Computed values

Compound; Space group; System; Functional; Calculated bandgap energy [eV]
Ru6Pt; No. 12; -; PBEsol; 0.00
PZO (PbZrO3); No. 167; -; r2SCAN; 3.20
Pd4AuIn; No. 12; (100) facet, 12.6 Å film; HISS; 0.00
Mg4PdAl; No. 97; (100) facet, 10.1 Å film; PBEsol; 0.00
ZrTi2Pd4Sb4; No. 121; -; HSE06; 1.05
Hf2WGa3; R-3m; -; HISS; 0.00
Ir3Se2Te4; C2/m; -; HSE06; 0.00
Zr2PtPdAlGa; No. 38; -; HSE06; 0.00
Y3Au2Zn; No. 123; (110) facet, 7.5 Å film; HSE06; 0.00
MgSiPAs; No. 9; (010) facet, 4.1 Å film; HSE06; 1.92
YBiMo2N6; No. 15; -; DSH; 2.34
HfPd5Cu2; I4/mmm; (100) surface, 4.0 Å film; HSE06; 0.00